Calculated properties

As measured, SiO2 (amorphous) has an electron mass of 0.5 m_e (film, tunnelling effective mass, thermally grown thin oxide, Fowler-Nordheim tunnelling). PBE predicts that α-quartz silica [P3_221, trigonal] (+0.5% biaxial strain parallel to (0001)) has an effective mass of electrons of 0.77 mₑ.
PBEsol predicts that CdO3P [R3, rhombohedral] (+2.4% uniaxial strain parallel to [0001]) (remark: doubtful) has an effective mass of electrons of 1.64 mₑ.
PBEsol gives AlCuP4Sn2 [I-4, tetragonal] (remark: doubtful) an effective mass of electrons of 0.08 mₑ.
GLLB-SC predicts that NaSbTe2 [R-3m, rhombohedral] has an effective mass of electrons of 0.17 mₑ.
r2SCAN predicts that N8Sn6Sr [Imm2, orthorhombic] has an effective mass of electrons of 0.49 mₑ.
PBEsol gives Al3V3N8 [Pm] (+0.5% biaxial strain in the (100) plane) (remark: doubtful) an effective mass of electrons of 1.33 mₑ.
LDA+U predicts that TiSiO4 [Cmmm] has an effective mass of electrons of 0.87 mₑ.
PBE gives PtS4Zr [P2/m, monoclinic] an effective mass of electrons of 0.45 mₑ.